First-principles data

- amorphous form of InGaZnO4, Zn atom (bonded to 4 O; 3.09 Å from the defect) at an O vacancy (charge 0; the missing O was bonded to 3 In; nearest metals In at 1.7 Å, In at 1.8 Å, In at 2.1 Å, Zn at 3.1 Å and In at 3.2 Å): LAK on r2SCAN geometries (remark: such values missed their lab check; a learned potential made the glass) nuclear quadrupole coupling constant C_Q of ⁶⁷Zn 28.8 MHz